DFT results

Calculations on Mo(CO)6 adsorbed on a full inhibitor layer of methanesulfonic acid (bound by MeSO3H + NH2* → CH3SO3* + NH3; 3.4 per nm²) on amorphous Si3N4 with 4.3 NH2 and 4.3 NH per nm² (1.16 nm² cell) with transition-state theory on r²SCAN+rVV10 (remark: not checked against measurements; one patch of a glass that a learned potential made; the slab has a lower form; with estimated vibrations) yield an Arrhenius Ea for molecular desorption at 250 °C of 0.55 eV, a log10 A (s⁻¹), molecular desorption, 250 °C of 16.4, a base-10 logarithm of the rate constant for desorption of the intact molecule in s⁻¹ at 150 °C of 9.8, a base-10 logarithm of the rate constant for desorption of the intact molecule in s⁻¹ at 250 °C of 11.1 and a base-10 logarithm of the rate constant for desorption of the intact molecule in s⁻¹ at 350 °C of 11.9.